* gallium aluminum nitride (GaAlN2) [Pmn21], (100) surface plane, 9.4 Å film: PBE+D3 (remark: doubtful: it includes the strain energy of another functional's geometry) surface energy 2.3 J/m²
* Li-Mg-Pt compound LiMg2Pt [R-3m], In-for-Li substitution, under +2% of biaxial strain in the (111) plane, 1 in 8: DFT-PBEsol density of states within about 0.4 eV of the Fermi level 0.350 states/eV per atom
* AlB2-type TaB2 [P6/mmm], Zr substituting for Ta, under +0.75% of biaxial strain in the (0001) plane, 1 in 8: DFT-PBE lattice constant a 3.121 Å, lattice constant c 3.337 Å, mean distance from the doped site to its 12 nearest neighbours 2.470 Å, change in volume per atom 0.721 %
* InSn [Cmme], (010) surface, 4.6 Å film: DFT-r2SCAN work function 4.2 eV
* vanadium cobalt silicide (VCoSi) [I-4m2], Nb-for-vanadium substitution, under -1% of biaxial strain in the (001) plane (on the ordered crystal's own axes), 1 in 8: DFT-PBEsol lattice constant a 3.753 Å, lattice constant c 5.460 Å, mean distance from the doped site to its 4 nearest neighbours 2.365 Å, change in volume per atom 1.001 %
* strontium lead telluride (SrPbTe2) [R-3m], (11-20) surface plane, 9.4 Å film: DFT-PBEsol (remark: doubtful: it includes the strain energy of another functional's geometry) surface energy 0.5 J/m²
* hafnium zirconium carbide (Hf2ZrC3) [Immm]: DFT-r2SCAN density of states within about 0.2 eV of the Fermi level 0.122 states/eV per atom
* niobium arsenide (Nb3As) [Pm-3n]: DFT-r2SCAN lattice constant a 5.123 Å